Computed values

monoclinic ReS2SeSnTe [Cm, monoclinic] (+3% biaxial strain parallel to (010)) was studied in r2SCAN, where its V/N equals 26.1 Å3/atom.